DFT results

HSE12 predicts that BiGeSe3 (No. 148) has a theoretical band gap of 1.10 eV.
GGA-PBEsol gives F8MgSrZn2 (No. 65) (remark: doubtful) a direction-averaged hole mass mh (harmonic mean) of 5.339 m_e.
r²SCAN predicts that CGe3 (No. 156) (under biaxial strain of -1.6% in the (10-10) plane) has a theoretical band gap of 0.00 eV.
r²SCAN gives CuNb (No. 123) (remark: without LO-TO splitting) an ω_max(Γ) of 234 cm⁻¹.